DFT results

compound  space group  theory  remark  result
CuRh<sub>5</sub>Sc<sub>2</sub>Si<sub>2</sub>  P4/mbm  r²SCAN  -  NN Rh–Si separation 2.35 angstrom; NN Rh–Cu separation 2.63 angstrom; NN Sc–Si separation 2.64 angstrom
Th<sub>3</sub>CeCa<sub>4</sub>As<sub>8</sub>  R-3m  r²SCAN+rVV10  -  energy above the ground-state hull 1 meV/atom; cohesive energy (E<sub>coh</sub>) 5.12 eV/atom; crystallographic density D<sub>x</sub> 6.13 g cm⁻³; formation energy per atom including spin-orbit coupling -1.578 eV/atom
PdNb<sub>8</sub>Si<sub>2</sub>Sb<sub>4</sub>  I-42m  r²SCAN  metallic, and in good metals electrons carry most of the heat  Pugh ratio (K/G) 2.03; longitudinal sound velocity v<sub>L</sub> 5.60 km/s; transverse acoustic velocity 3.06 km/s; average sound velocity 3.41 km/s; θ<sub>Debye</sub> 385 K; amorphous limit of the lattice thermal conductivity 0.94 W/m·K
Bi4V2O11  P1  r²SCAN  -  enthalpy of formation -1.89 eV/atom
magnesium gallium sulfide  C2/c  r²SCAN  -  electron effective mass m* 0.30 m0
KNpF6  R-3m  r²SCAN+U  -  Np local moment 1.78 μ_B
CaYbAgSi3  Fmmm  r²SCAN  -  volume 20.7 Å³ per atom
In<sub>4</sub>Mg<sub>2</sub>Y<sub>3</sub>  C2/m  r²SCAN  -  average Bader charge of Y 1.38 e; average Bader charge of Mg 1.33 e; average Bader charge of In -1.70 e